Calculations on the reaction HfCl4 → HfCl3* + Cl* at a full inhibitor layer of methanethiol (bound by MeSH → CH3S* + ½ H2; 8.1 per nm²), less one molecule per cell, on W (110), bare (surface cell area 1.48 nm², p = 10 Pa) with transition-state theory on r2SCAN+rVV10 (remark: not checked against measurements; a higher saddle may lie on the way; a lower path may exist; an unconfirmed saddle; other bonds change too; the inhibitors move aside, over an unknown barrier; the reference layer relaxed to a lower form; with estimated vibrations) yield a log10 of the prefactor of the reaction from the adsorbed state in s⁻¹ at 250 °C of 11.3, a lg(k/s⁻¹) for the reaction starting from the adsorbed state, 250 °C of 12.6 and a log10(r_fwd / s⁻¹) per site at 250 °C, reverse reaction neglected of 3.3.
With transition-state theory on r2SCAN+rVV10, we obtain for the reaction [C5H7O2]* + Ru(tmm)(CO)3 → [C5H7O2]Ru(tmm)(CO)2* + CO (Ru(tmm)(CO)3 = tricarbonyl(trimethylenemethane)ruthenium) at a full inhibitor layer of acetylacetone (enol) (bound by Hacac → C5H7O2* + ½ H2; 3.3 per nm²), less one molecule per cell, on Mo (110), bare (surface cell area 1.54 nm², p = 10 Pa) (remark: not checked against measurements; from a constrained structure, not a true saddle; the constraint may raise the top; with estimated vibrations) a log10 of the prefactor of the reaction from the adsorbed state in s⁻¹ at 250 °C of 13.1 and a lg(k/s⁻¹) for the reaction starting from the adsorbed state, 250 °C of 1.5.
With transition-state theory on r2SCAN+rVV10, we obtain for the reaction [CHO2]* + Hf(NMe2)4 → NMe2* + [CHO2]Hf(NMe2)3* (Hf(NMe2)4 = tetrakis(dimethylamido)hafnium) at a full inhibitor layer of HCOOH (bound by HCOOH → CHO2* + ½ H2; 7.6 per nm²) on Ru (0001), bare (surface cell area 1.57 nm², p = 10 Pa) (remark: not checked against measurements; an inhibitor lifts off the surface, over an unknown barrier; includes a rearrangement of the surface; with estimated vibrations) a log10 of the prefactor of the reaction from the adsorbed state in s⁻¹ at 250 °C of 8.6 and a lg(k/s⁻¹) for the reaction starting from the adsorbed state, 250 °C of -12.3.
With transition-state theory on r2SCAN+rVV10, we obtain for the reaction [C6H5N]H* + MoF6 → [C6H5N]MoF5* + HF at a full inhibitor layer of aniline (bound by aniline → C6H6N* + ½ H2; 4.5 per nm²), less one molecule per cell, on bare TiN(100) (1.78 nm² cell, gas at 10 Pa) (remark: not checked against measurements; from a constrained structure, not a true saddle; the adsorbed precursor is ionized, so this holds only at about one per cell; the top may be a constrained point on the way into the layer; with estimated vibrations) a log10 of the prefactor of the reaction from the adsorbed state in s⁻¹ at 400 °C of 12.2 and a lg(k/s⁻¹) for the reaction starting from the adsorbed state, 400 °C of 9.2.
With transition-state theory on r2SCAN+rVV10, we obtain for the reaction MoOF4 → MoOF3* + F* at a full inhibitor layer of acetylacetone (enol) (bound by Hacac + NH2* → C5H7O2* + NH3; 3.4 per nm²), less one molecule per cell, on amorphous Si3N4 with 4.3 NH2 and 4.3 NH per nm² (1.16 nm² cell, gas at 10 Pa) (remark: not checked against measurements; an unconfirmed saddle; its edge-sharing tetrahedra may be unusually reactive; one patch of a glass that a learned potential made; other bonds change too; the slab has a lower form; with estimated vibrations) a log10 of the prefactor of the reaction from the adsorbed state in s⁻¹ at 400 °C of 11.2 and a lg(k/s⁻¹) for the reaction starting from the adsorbed state, 400 °C of -4.0.
Calculations on the reaction O-H* + Mo(cht)(CO)3 → O-Mo(CO)3(cht·H)* (Mo(cht)(CO)3 = tricarbonyl(cycloheptatriene)molybdenum) at a full inhibitor layer of trimethoxy(propyl)silane (bound by Si(nPr)(OMe)3 + H* → SiC5H13O2* + CH4O; 2.8 per nm²) on amorphous SiO2 with 4.1 OH/nm² (surface cell area 1.45 nm², p = 10 Pa) with transition-state theory on r2SCAN+rVV10 (remark: not checked against measurements; from a constrained structure, not a true saddle; one patch of a glass that a learned potential made; the slab has a lower form; with estimated vibrations) yield a log10 of the prefactor of the reaction from the adsorbed state in s⁻¹ at 250 °C of 12.6 and a lg(k/s⁻¹) for the reaction starting from the adsorbed state, 250 °C of -14.1.
Calculations on the reaction O-H* + HfI4 → O-HfI3* + HI at a full inhibitor layer of (dimethylamino)trimethylsilane (bound by SiMe3(NMe2) + H* → SiC3H9* + C2H7N; 2.5 per nm²) on amorphous HfO2 with 6.7 OH per nm² (1.19 nm² cell, gas at 10 Pa) with transition-state theory on r2SCAN+rVV10 (remark: not checked against measurements; one patch of a glass that a learned potential made; with estimated vibrations) yield a log10 of the prefactor of the reaction from the adsorbed state in s⁻¹ at 250 °C of 13.1 and a lg(k/s⁻¹) for the reaction starting from the adsorbed state, 250 °C of -0.8.
Calculations on the reaction [C5H7O2]* + HfCl4 → Cl* + [C5H7O2]HfCl3* at a full inhibitor layer of acetylacetone (enol) (bound by Hacac + OH* → C5H7O2* + H2O; 2.0 per nm²) on amorphous TiO2 with 4.1 OH/nm² (surface cell area 1.46 nm², p = 10 Pa) with transition-state theory on r2SCAN+rVV10 (remark: not checked against measurements; a higher saddle may lie on the way; one patch of a glass that a learned potential made; with estimated vibrations) yield a log10 of the prefactor of the reaction from the adsorbed state in s⁻¹ at 250 °C of 13.1 and a lg(k/s⁻¹) for the reaction starting from the adsorbed state, 250 °C of 0.8.
With transition-state theory on r2SCAN+rVV10, we obtain for the reaction PH2(tBu) → PH2* + tBu* (opening one of the surface's Si-Si bonds; PH2(tBu) = (tert-butyl)phosphine) on H-passivated Si(100)-2×1 with each dimer atom bonded to one H (surface cell area 1.18 nm², p = 10 Pa) (remark: this method missed its lab check on sticking probabilities; with estimated vibrations) a log10 of the prefactor of the reaction from the adsorbed state in s⁻¹ at 250 °C of 12.1 and a lg(k/s⁻¹) for the reaction starting from the adsorbed state, 250 °C of -8.0.
With transition-state theory on r2SCAN+rVV10, we obtain for the reaction Ru(tmm)(CO)3 → Ru(tmm)(CO)2* + CO (Ru(tmm)(CO)3 = tricarbonyl(trimethylenemethane)ruthenium) at a full inhibitor layer of butanethiol (bound by BuSH + OH* → C4H9S* + H2O; 3.0 per nm²), less one molecule per cell, on hydroxylated m-ZrO2(-111) with 4.5 × 10¹⁴ bridging OH/cm² (surface cell area 1.33 nm², p = 10 Pa) (remark: not checked against measurements; from a constrained structure, not a true saddle; the constraint may raise the top; with estimated vibrations) a log10 of the prefactor of the reaction from the adsorbed state in s⁻¹ at 250 °C of 13.4 and a lg(k/s⁻¹) for the reaction starting from the adsorbed state, 250 °C of -5.4.
With transition-state theory on r2SCAN+rVV10, we obtain for the reaction O-[C3H9Si]* + AlMe2(OiPr) → O-AlMe(OiPr)* + [C3H9Si]Me (AlMe2(OiPr) = isopropoxodimethylaluminium) at a full inhibitor layer of (dimethylamino)trimethylsilane (bound by SiMe3(NMe2) + H* → SiC3H9* + C2H7N; 2.7 per nm²) on amorphous Al2O3 with 7.2 OH per nm² (1.11 nm² cell, gas at 10 Pa) (remark: not checked against measurements; one patch of a glass that a learned potential made; the slab has a lower form; with estimated vibrations) a log10 of the prefactor of the reaction from the adsorbed state in s⁻¹ at 250 °C of 13.1 and a lg(k/s⁻¹) for the reaction starting from the adsorbed state, 250 °C of -1.5.
Calculations on the reaction SiMe2(tBu)(NMe2) → SiMe2(tBu)* + NMe2* (SiMe2(tBu)(NMe2) = (tert-butyl)(dimethylamino)dimethylsilane) on Cu (111), bare (surface cell area 0.88 nm², p = 10 Pa) with transition-state theory on r2SCAN+rVV10 (remark: this method missed its lab check on sticking probabilities; with estimated vibrations) yield a log10 of the prefactor of the reaction from the adsorbed state in s⁻¹ at 250 °C of 11.7 and a lg(k/s⁻¹) for the reaction starting from the adsorbed state, 250 °C of -7.6.